{"formula": "HfZr2S6", "sg": "C2/m", "xc": "r2SCAN+D3(BJ)-ATM", "remark": "doubtful: it includes the strain energy of another functional's geometry", "formation energy referenced to the C2/m phases of ZrS2 and HfS2 [meV atom⁻¹]": -0.209}